Calculated properties

Task: estimate the HSE12 result for a (100)-oriented surface of ScSeS (space group P-1, no. 2) (3.7 Å slab).
Answer: E_vac − E_CBM 4.11 eV

Task: estimate the HSE06 hybrid DFT result for the (100) surface of Cd3Hg2SeTe4 (space group Imm2) (4.6 Å film).
Answer: E_vac − E_CBM 3.50 eV

Q: What does sX-LDA give for a (010)-oriented surface of SrH2PbO2Br2 (space group Cm, no. 8) (8.1 Å slab)?
A: The E_vac − E_CBM is 2.39 eV.

Q: What does vdW-DF3-opt1 give for a (0001)-oriented surface of hexagonal YH3O3 (5.2 Å slab)?
A: The E_vac − E_CBM is 1.96 eV.

Task: estimate the DFT (PBEsol) result for At_Cd^{×} in a sheet of CdAt2 (36-site supercell).
Answer: E_vac − E_CBM 4.81 eV

Task: estimate the r2SCAN meta-GGA result for a (11-20)-oriented surface of Ca2Cu2AsSb (space group P-6m2, no. 187) (8.6 Å slab).
Answer: E_vac − E_CBM 3.17 eV

Task: estimate the DFT-LDA result for a (100)-oriented surface of In5PAs2Sb2 (space group I-4m2, no. 119) (6.6 Å slab).
Answer: E_vac − E_CBM 4.58 eV

Task: estimate the r2SCAN+D3(BJ)-ATM result for a (110)-oriented surface of half-Heusler TiRhSb (4.3 Å slab).
Answer: E_vac − E_CBM 4.03 eV

Task: estimate the HISS result for the (11-20) surface of SrHOCl (space group P63mc) (4.1 Å film).
Answer: E_vac − E_CBM 1.51 eV

Q: What does TASK give for a sheet of CaHI (space group P4/nmm) (2 layers)?
A: The E_vac − E_CBM is 1.76 eV.

Q: What does PBEsol+D3(BJ) give for a 2D sheet of TeAsI (space group P21/m, no. 11) (2 monolayers)?
A: The E_vac − E_CBM is 4.40 eV.

Task: estimate the DFT (PBEsol) result for a 2D sheet of MnPdO4.
Answer: E_vac − E_CBM 6.75 eV